C12H24MnN6O2S4 (P21/c) (at 4 GPa) was studied in optB88-vdW+U, where its largest spin moment on one atom equals 4.540 μB.